We ran HSE06 on Ag4TeSeS6 (P1) and found that its mixing enthalpy with respect to Cc Ag2TeS3 and Cc Ag2SeS3 is 2.066 meV atom⁻¹.